{"formula": "the aqueous cleavage of the Si-N bond of SiF3-N(CH3)SiH3 (a cluster model of SiCN) by F⁻", "case": "3 further explicit waters, etchant at 1 mol/L, associative path", "xc": "LC-ωPBE-D3(BJ)/SMD//B3LYP-D4", "remark": "this method missed its lab check", "ΔG(TS4) vs. separated reactants (Si–N cleavage, 25 °C) [kJ/mol]": -27.1, "Gibbs free energy change from the separated reactants to the product complex at 25 °C [kJ/mol]": -47.7}
{"formula": "HF2⁻-mediated Sn–O bond scission in the SnO2 model cluster Sn(OH)3-OSn(OH)3 in water", "case": "1 M etchant, 6 more waters treated explicitly, bond from the metal to the incoming group forms first", "xc": "ωB97M-V/C-PCM//B3LYP-D4", "remark": "this method missed its lab check; no saddle was found, so a constrained structure stands in for it; includes the metal's uptake of water; the metal may hold too few waters; forms with a further bridge, which can be much lower, were left out", "ΔG(TS4) vs. separated reactants (Sn–O cleavage, 25 °C) [kJ/mol]": -125.3}
{"formula": "the aqueous cleavage of the Si-O bond of SiF3-OB(OH)2 (a cluster model of borosilicate glass) by acid hydrolysis with H3O⁺", "case": "3 further explicit waters, etchant at 1 mol/L, associative path", "xc": "PBE0-D3(BJ)/SMD//B3LYP-D4", "remark": "this method missed its lab check; probably too high, as the hydronium must stay beside the bond", "ΔG(TS4) vs. separated reactants (Si–O cleavage, 25 °C) [kJ/mol]": 59.8}
{"formula": "B–O hydrolysis assisted by H3PO4(aq) in borosilicate glass modeled as the B(OH)F–OSi(OH)3 cluster", "case": "microsolvated by 3 extra waters, 1 mol/L etchant, associative route", "xc": "PBE0-D3(BJ)/SMD//B3LYP-D4", "remark": "this method missed its lab check; no saddle was found, so a constrained structure stands in for it", "ΔG(TS4) vs. separated reactants (B–O cleavage, 25 °C) [kJ/mol]": 36.4}
{"formula": "aqueous-phase scission of the silicon–oxygen bond in Si(OSiH3)3-OH (a molecular model for SiO2) by NH3", "case": "microsolvated by 3 extra waters, 1 mol/L etchant, associative route", "xc": "LC-ωPBE-D3(BJ)/SMD//B3LYP-D4", "remark": "this method missed its lab check", "ΔG(TS4) vs. separated reactants (Si–O cleavage, 25 °C) [kJ/mol]": 100.4, "Gibbs free energy change from the separated reactants to the product complex at 25 °C [kJ/mol]": 73.5}
{"formula": "acid-hydrolytic rupture of the Si–N linkage of SiF3-NHSiH3 (a molecular model of silicon nitride) by H3O⁺ in aqueous media", "case": "microsolvated by 6 extra waters, 1 mol/L etchant, associative route", "xc": "ωB97M-V/C-PCM//B3LYP-D4", "remark": "this method missed its lab check; no saddle was found, so a constrained structure stands in for it", "ΔG(TS4) vs. separated reactants (Si–N cleavage, 25 °C) [kJ/mol]": 12.3}